Calculated properties

1. KCuRe2O8 (P-3): r²SCAN distance between the nearest rhenium and oxygen atoms 1.73 Å, distance between the nearest copper and oxygen atoms 2.10 Å, distance between the nearest potassium and oxygen atoms 2.90 Å
2. AgZnTe2 (I-42d): r2SCAN+rVV10 volume 29.2 Å³ per atom
3. Mg8Ag2Sn (C2/m): r²SCAN (ρλ)_max (worst transport axis) 19.1 ×10⁻¹⁶ Ω m²
4. Ca2WN3 (P-1): r²SCAN electron band mass 0.88 m₀
5. Sc3Ir7P4 (C2/m): r²SCAN (remark: metallic, and in good metals electrons carry most of the heat) K/μ 2.34, longitudinal sound velocity 5.26 km/s, speed of sound (transverse waves) 2.74 km/s, mean acoustic wave velocity 3.07 km/s, Debye temperature (ΘD) 372 K, amorphous limit of the lattice thermal conductivity 0.99 W/mK
6. Pb6(BP4O16)(PO4) (P-4): r²SCAN distance to the convex hull 0.0 meV atom⁻¹, crystal binding energy relative to isolated atoms 5.17 eV atom⁻¹, crystal density 6.12 g cm⁻³, energy of formation including the spin-orbit interaction -2.079 eV atom⁻¹
7. Pd2Ag5Au5 (C2/m): r²SCAN real permittivity ε′ at 633 nm -11, optical dielectric constant (imaginary part, 633 nm) 10
8. MnPt5Sb (P4/mmm), 121Sb Mössbauer parameters: r²SCAN δIS (Sb, rel. to InSb) 2.37 mm/s, Sb Mössbauer quadrupole coupling constant e²qQ 1.29 mm/s, antimony electric field gradient (Vzz) -2.93 ×10²¹ V/m², electric field gradient asymmetry η at the antimony nucleus 0.00
9. Cs2BeO2 (C2/m): r²SCAN formation energy per atom -1.95 eV atom⁻¹
10. SrCu2GeSi (I4mm): r²SCAN shear elastic modulus 55.7 GPa, Young's modulus 138 GPa, Poisson's ratio (μ) 0.23, crystal density 5.88 g cm⁻³, bulk modulus B 86.2 GPa, A^U 0.17
11. BaSm2Te4 (Pnma): r2SCAN+rVV10 formation energy per atom -1.85 eV atom⁻¹
12. YAg2Zn9 (R-3m): r²SCAN yttrium electric field gradient (Vzz) 2.42 ×10²¹ V/m², electric field gradient asymmetry η at the yttrium nucleus 0.00, silver electric field gradient (Vzz) 0.75 ×10²¹ V/m², electric field gradient asymmetry η at the silver nucleus 0.00
13. ordered BaHf0.5Ti0.5N2 (P4mm): r²SCAN average atomic basin volume of barium from Bader analysis 24.9 Å³, average atomic basin volume of hafnium from Bader analysis 11.5 Å³, average atomic basin volume of titanium from Bader analysis 8.3 Å³, average atomic basin volume of nitrogen from Bader analysis 16.5 Å³
14. Li5BS4 (Pmmn): r2SCAN shifted to the HSE06 gap lowest photon energy with direct absorption coefficient α_dir ≥ 1 μm⁻¹ 4.67 eV, calculated absorption onset relative to the band gap 0.37 eV, lowest photon energy with direct absorption coefficient α_dir ≥ 10 μm⁻¹ 5.18 eV, coefficient of direct absorption for 589 nm light 0.00 per μm, ideal solar cell efficiency for a 0.5 μm thick absorber with direct absorption only 0.0 %
15. Li3(NH3)12AsSe4 (I-43m): r2SCAN+rVV10 formation energy per atom -0.46 eV atom⁻¹
16. Zr4Rh12P (Im-3m): r²SCAN wavelength of the reflectance dip 730 nm, reflectance at the dip minimum 48 %